Formula	Symmetry	System	Functional	Work function φ [eV]
SrScHfPt₂ intermetallic	-	(100) slab, approximately 9 Å thick	BEEF-vdW	3.61
LaPd2Ga	P63/mmc	(11-20) surface, 11.0 Å film	PBEsol	3.61
Fe₇Ir intermetallic	I4/mmm	(100) facet, 10.1 Å thick	HSE06	4.79
TiNb₂Mo₃ intermetallic	P4/mmm	(101) facet, 12.0 Å thick	PBEsol	3.76